Simulation summary

Calculations on a 2D sheet of MoSnTe4 with HSE06 hybrid DFT (remark: doubtful: this k-mesh is coarse for a metal) yield a work function Φ of 5.05 eV.
With DFT (PBEsol), we obtain for a 2D sheet of GeGa2Te4 (remark: doubtful) a work function Φ of 5.08 eV.
With MS2, we obtain for a sheet of WReS3Se (+3% uniaxial strain in its plane, at right angles to a shortest lattice vector) (remark: doubtful) a work function Φ of 4.66 eV.
With revPBE, we obtain for a 2D sheet of hafnium diselenide (in the HfS2 lattice) (remark: doubtful) a work function Φ of 4.94 eV.